DFT results

When the Ga_{Zn} (q = 0) defect in Al6Ga3Zn2 in R-3m (44-atom simulation cell, with respect to the elemental phases) is calculated with r2SCAN+SOC, the defect formation energy is 0.09 eV.
We ran r²SCAN on the Mo_{Cr} defect in L21 GaCo2Cr (substituted fraction x = 1/8) and found that its ΔE_sub is -0.41 eV.
We ran HSE06 on CoRaTeO6 in P312 and found that its largest local magnetic moment (spin contribution) is 1.060 μB.
We ran r²SCAN on the V_{Hf} (q = 0) defect (next to 6 Hf, 2 Ir and 6 Zn) in Zn3IrHf4 in Pmmm (32-atom simulation cell, with respect to the elemental phases) and found that its defect formation energy is 1.44 eV.
When the Ag_{Ti} defect (8-fold site) in hexagonal pentatitanium trisilicide (substituted fraction x = 1/30) is calculated with HSE06, the density of states within about 0.4 eV of the Fermi energy is 0.442 states/eV per atom.
When the (100) surface of CaCO3-IIIb in P-1 (8.7 Å film) is calculated with HSE06, the theoretical VBM–CBM gap is 5.97 eV.
When a (110)-oriented surface of CsPSSe2 in Immm (5.7 Å slab) is calculated with r²SCAN, the surface formation energy is 0.08 J m⁻².
When Cu2PbSr3O4F4 in Amm2 is calculated with SevenNet-l3i5 (machine-learned potential), the heat of formation is -2.37 eV per atom.
When InCuRhNb in F-43m is calculated with r²SCAN, the heat of formation is -0.27 eV per atom.
When Cu2ZnSiS3Se in Ama2 is calculated with PBEsol, the cell volume per atom is 18.4 Å³ per atom.
We ran HISS on a free-standing 2D crystal of AgNCO in P21/m (number of layers: 2) and found that its valence band maximum below the vacuum level is 8.70 eV.
We ran HISS on Pb substituting for Ge in SrMgIrGe2 in I-4m2 (1 in 10) and found that its density of states within about 0.4 eV of the Fermi energy is 0.429 states/eV per atom.